DFT results

HfZr2WN4 (hafnium zirconium tungsten nitride) (space group No. 25); SevenNet-0 (machine-learned potential); heat of formation: -1.27 eV/atom
Al2P2Se5S (space group No. 8); PBEsol+D3 (remark: doubtful: it includes the strain energy of another functional's geometry); heat of formation: -0.36 eV/atom
Zr2As (zirconium arsenide) (space group No. 189); BEEF-vdW; heat of formation: -0.86 eV/atom
YZn3Al2 intermetallic (space group No. 191); PET-OMat-S (machine-learned potential); heat of formation: -0.25 eV/atom
Ba2Zn3Sn intermetallic (space group No. 25); rSCAN (remark: doubtful: it includes the strain energy of another functional's geometry); heat of formation: -0.36 eV/atom
Lu2SiO5 (space group No. 15); r2SCAN meta-GGA; heat of formation: -3.43 eV/atom
ZrRb2Cl4Br2 (space group No. 87); HSE06 hybrid DFT; heat of formation: -2.04 eV/atom
Ga4P2AsSb (space group No. 156); SG4; heat of formation: -0.21 eV/atom
NaScTe2 (sodium scandium telluride) (space group No. 166); OFR2; heat of formation: -1.30 eV/atom
LiSrSb (lithium strontium antimonide) (space group No. 129); r2SCAN meta-GGA; heat of formation: -1.13 eV/atom
Ag2Te2Se (space group No. 12); PET-MAD-S 1.6 (machine-learned potential); heat of formation: -0.02 eV/atom
LiCuInAlTe3S (space group P1); PET-OMAD-S+D3(BJ) (machine-learned potential); heat of formation: -0.49 eV/atom
Zn4HgS3Se2 (space group No. 160); WC (remark: doubtful: it includes the strain energy of another functional's geometry); heat of formation: -0.61 eV/atom
CuSbTe (space group No. 31); DFT (PBEsol); heat of formation: 0.00 eV/atom
Y2In3Al3 intermetallic (space group No. 47); MACE-MPA-0 (machine-learned potential); heat of formation: -0.38 eV/atom
Li2Cu3Ni3 intermetallic (space group No. 69); HSE06 hybrid DFT; heat of formation: 0.07 eV/atom
CuHg2BS4 (space group I-4); DFT-LDA; heat of formation: -0.40 eV/atom
Na3CdH5 (sodium cadmium hydride) (space group No. 140); mBEEF; heat of formation: -0.13 eV/atom
Zr4AuInN2 (zirconium gold indium nitride) (space group No. 187); r2SCAN+SOC; heat of formation: -1.23 eV/atom
Mg3Y2Hf intermetallic (space group No. 123); WC; heat of formation: 0.04 eV/atom
CuYOTe (space group No. 129); r2SCAN meta-GGA; heat of formation: -2.05 eV/atom
YPdAg4 intermetallic (space group No. 216); r2SCAN meta-GGA; heat of formation: -0.23 eV/atom
BaMgAgGe2 (barium magnesium silver germanide) (space group No. 119); PET-OMAD-S (machine-learned potential); heat of formation: -0.45 eV/atom
Al2PtIr2FeTi2 (space group No. 115); MACE-MPA-0 (machine-learned potential); heat of formation: -0.87 eV/atom